Compound & Space group & System & Theory & Remark & Result \\
\hline
tetragonal CdZn$_2$S$_3$ & #119 & - & Stillinger-Weber (force field) & - & volume per atom 21 Å^3/atom \\
CuAl2Se3Cl & Cm & - & r²SCAN & - & low-frequency dielectric constant 7 \\
tetragonal Ir$_2$CuZn$_5$ & #139 & - & SG4 & - & volume per atom 13 Å^3/atom \\
hexagonal TaMo$_2$AlB$_8$ & #191 & - & HISS+SOC & - & near-Fermi-level density of states (DOS, window half-width ≈ 0.4 eV) 0.237 states/eV per atom \\
KLaSe2 & R-3m & - & PET-OMat-S (machine-learned potential) & - & volume per atom 33 Å^3/atom \\
rhombohedral ordered Mg$_{0.8}$Zn$_{0.2}$O & #166 & - & AM05 & - & effective mass of electrons 0.34 m0 \\
orthorhombic CaAgZn$_2$Al & #44 & keeping the SrAgZn$_2$Al lattice & r²SCAN & - & calculated E$_g$ 0.0 eV \\
tetragonal ScAu$_5$ & #123 & - & MS2 & - & formation energy from the elements -0.4 eV atom⁻¹ \\
NaScPb2O6 & R3 & - & DFT-LDA & doubtful: it includes the strain energy of another functional's geometry & formation energy from the elements -2.0 eV atom⁻¹ \\
monoclinic In$_3$GaAlP$_5$ & #8 & - & GGA-PBEsol & doubtful & orientationally averaged electronic relative permittivity ε$_r$,∞ 10.46; long-wavelength refractive index n$_∞$ averaged over polarisation directions 3.234 \\
rhombohedral CaAgTeI & #166 & - & DFT-LDA & without LO-TO splitting & maximum zone-center phonon frequency (no LO-TO splitting) 223 cm⁻¹ \\
orthorhombic ordered GaP$_{0.4}$As$_{0.6}$ & #44 & - & r²SCAN & - & effective mass of electrons 0.08 m0 \\